Computed values

According to PBE+D4, the (0001) surface of GaAlO3 (space group R-3) (4.5 Å film) has an ionization energy of 6.02 eV.
According to PBE, the (100) surface of Ni2Ge (space group Pnma) (10.3 Å film) has a surface energy of 1.24 J/m2.
At the rev-vdW-DF2 level, an isolated sheet of HfTaSe4 (space group P2/m) (N = 2 layers) shows a cleavage energy of 0.42 J/m2.
At the PBEsol level, the F_i (q = 0) defect in ordered Cd0.5Hg0.5Se (space group P-4m2) (32 atoms per supercell) shows a largest shift of a host atom of 0.286 Å.